At the DD-RSH-CAM, as a correction to r2SCAN level, a (1 0 0)-oriented surface of aluminium sulphide (space group #12) shows an ionisation energy by DD-RSH-CAM at the most stable face of 7.10 eV and an electron affinity by DD-RSH-CAM of 3.97 eV.
According to DD-RSH-CAM, as a correction to r2SCAN, the (110) surface of Cs2Pb2O3 (space group P-1) (remark: about 0.6 eV more on a face of like energy) has an ionisation energy by DD-RSH-CAM at the most stable face of 4.62 eV and an electron affinity by DD-RSH-CAM of 0.06 eV.
At the DD-RSH-CAM, as a correction to r2SCAN level, a (0 1 1)-oriented surface of SnPb7Cs8O12 (space group #6) (remark: a learned potential puts a cut that couldn't be used 0.31 J/m² lower) shows an ionisation energy by DD-RSH-CAM at the most stable face of 4.62 eV and an electron affinity by DD-RSH-CAM of 0.35 eV.